Within r2SCAN on HSE06 geometries, the point defect C_O in baddeleyite-type HfO2 (charge +3, spin 1/2, on the O site with 3 Hf at a mean 2.08 Å, about C1 symmetry, nucleus: Hf with 6 O at 2.02 to 2.28 Å and 1 C at 2.45 Å, 2.45 Å from the atom with the most spin) (remark: the isotropic part lacks core polarization) is found to have a Hf-177 isotropic HFCC of 55.2 MHz and a dipolar ¹⁷⁷Hf hyperfine coupling constant T (A∥ = a_iso + 2T) of 6.38 MHz.